Calculations on Hf3V2Sn3 (space group P6_3/mcm) with PBE yield an atomic volume of 19.7 Å³ per atom. Calculations on θ-TaN with LAK yield a density of states within about 0.2 eV of the Fermi energy of 0.024 states/eV per atom. With LDA, we obtain for CdSn3Cu2O6 (space group P4mm) a net magnetization of 0.00 μ_B/atom. Calculations on FeNiP2Br2 (space group Pm) (at 6 GPa) with r2SCAN+rVV10 yield a computed energy gap of 0.00 eV.